Within r²SCAN with HSE06 band edges, an interstitial Ta atom (Ta_i) in cubic O3Y2 (space group Ia-3) (remark: a lower state may be missing; an unsure finite-size correction; such peaks were too low in GaN) is found to have an emission peak if radiative (electron capture at charge +5) of 1.91 eV. Within r²SCAN with HSE06 band edges, Al-site C (C_Al) in YAG (Al5O12Y3) (24d Wyckoff site with 4 oxygen neighbors, average site–O distance 1.77 Å) (remark: such peaks were too low in GaN; this method missed its lab check on levels) is found to have an emission peak if radiative (hole capture at charge -1) of 2.02 eV. Ga-site Mg (Mg_Ga) in alpha-Ga2O3 was studied in r²SCAN with HSE06 band edges + a polaron self-interaction correction (remark: a charge may not be stable; such peaks were too low in GaN; this method missed its lab check on levels), where its emission peak if radiative (electron capture at charge 0) equals 2.43 eV. Ge-site Al (Al_Ge) in α-GeTe (space group R3m) was studied in r²SCAN+rVV10 with HSE06 band edges (remark: a charge may not be stable; such peaks were too low in GaN; this method missed its lab check on levels), where its emission peak if radiative (hole capture at charge -1) equals 0.31 eV. Mg-site Hf (Hf_Mg) in normal spinel Al2MgO4 was studied in r²SCAN with HSE06 band edges (remark: such peaks were too low in GaN), where its emission peak if radiative (hole capture at charge +1) equals 4.30 eV. In on Hf's site in HfZrO4 (space group P-1) (an ordered alloy) was studied in r²SCAN with HSE06 band edges + a polaron self-interaction correction (remark: a charge may not be stable; such peaks were too low in GaN; this method missed its lab check on levels), where its emission peak if radiative (electron capture at charge 0) equals 3.54 eV. Within r²SCAN with HSE06 band edges, Zr-site Pd (Pd_Zr) in monoclinic O2Zr (remark: a charge may not be stable; such peaks were too low in GaN) is found to have an emission peak if radiative (electron capture at charge -1) of 0.85 eV. Within r²SCAN with HSE06 band edges + a polaron self-interaction correction, O-site F (F_O) in orthorhombic HfO2 (space group Pca21) (site 4a, local environment Hf: 3, O: 1, mean bond length at the site 2.21 Å) (remark: a charge may not be stable; such peaks were too low in GaN; this method missed its lab check on levels) is found to have an emission peak if radiative (hole capture at charge 0) of 4.38 eV. B-site Rh (Rh_B) in h-BN (space group P63/mmc) was studied in r²SCAN+rVV10 with HSE06 band edges (remark: such peaks were too low in GaN), where its emission peak if radiative (hole capture at charge -1) equals 3.19 eV. Al-site Er (Er_Al) in corundum (Al2O3) was studied in r²SCAN with HSE06 band edges + a polaron self-interaction correction (remark: such peaks were too low in GaN), where its emission peak if radiative (electron capture at charge +1) equals 5.37 eV. Within r²SCAN+rVV10 with HSE06 band edges, an interstitial Cu atom (Cu_i) in zinc-blende TeZn (remark: a lower state may be missing; the guest may have taken a host atom's site; such peaks were too low in GaN) is found to have an emission peak if radiative (hole capture at charge -1) of 1.59 eV. An interstitial Si atom (Si_i) in 2H-S2W (space group P63/mmc) was studied in r²SCAN+rVV10 with HSE06 band edges (remark: a lower state may be missing; such peaks were too low in GaN), where its emission peak if radiative (hole capture at charge +1) equals 0.81 eV. Within r²SCAN with HSE06 band edges + a polaron self-interaction correction, F on O's site in ceria (CeO2) (space group Fm-3m) (remark: such peaks were too low in GaN; this method missed its lab check on levels) is found to have an emission peak if radiative (hole capture at charge 0) of 2.67 eV. Within r²SCAN with HSE06 band edges, an interstitial Si atom (Si_i) in cubic AlP (remark: a lower state may be missing; a charge may not be stable; such peaks were too low in GaN) is found to have an emission peak if radiative (hole capture at charge +1) of 0.65 eV. Within r²SCAN with HSE06 band edges, an interstitial Ti atom (Ti_i) in zinc-blende CdS (remark: a lower state may be missing; an unsure finite-size correction; such peaks were too low in GaN) is found to have an emission peak if radiative (hole capture at charge +2) of 0.52 eV. Within r²SCAN with HSE06 band edges, Si-site Ir (Ir_Si) in β-N4Si3 (space group P63/m) (remark: such peaks were too low in GaN) is found to have an emission peak if radiative (hole capture at charge -1) of 2.22 eV.